{"formula": "InGaZnO₄ quenched into the amorphous state at 270 K ps⁻¹", "case": "O atom (bonded to 2 In and 2 Zn at 1.97 to 2.16 Å), pristine structure from quench run 4", "xc": "r²SCAN with semicore states", "remark": "such values missed their lab check; a learned potential made the glass", "quadrupole coupling C_Q of ¹⁷O [MHz]": -1.88}
{"formula": "amorphous SiO2 with 4.1 OH per nm²", "case": "band of the antisymmetric C-H stretch of CH3 bonded to N (the higher in wavenumber of 2 such; 3 modes per cell) at the reacting site before the step O-H* + O-Hf(NEtMe)3* → (O)2Hf(NEtMe)2* + HNEtMe (earlier: Hf(NEtMe)4 binds at O-H and loses NEtMe as HNEtMe), 1.5 nm² cell", "xc": "PBEsol", "remark": "not checked against measurements; one small patch, and a learned potential made the glass; rough, from few k-points", "infrared intensity (per cell, summed over both in-plane directions) [km/mol]": 12}